First-principles data

optB88-vdW gives InSn [P4/mmm] (at 2 GPa) (remark: without LO-TO splitting) a top optical phonon of 91 cm⁻¹.

DFT-LDA gives D022 VNi3 (+3.38% shear, axes [100] and [001]) a density of states within about 0.2 eV of the Fermi level of 0.648 states/eV per atom, a mean Fermi velocity of 2.805 10⁵ m/s, an energy relative to the unstrained cell of 5.936 meV/atom and a shear stress of 5.375 GPa.

HSE06 hybrid DFT predicts that CsH2N [Cm] (-1% biaxial strain in the (100) plane) has a calculated band gap of 3.08 eV.

r2SCAN meta-GGA gives ZnNbF6 [No. 149] (at a pressure of 20 GPa) (remark: without LO-TO splitting) a top optical phonon of 690 cm⁻¹.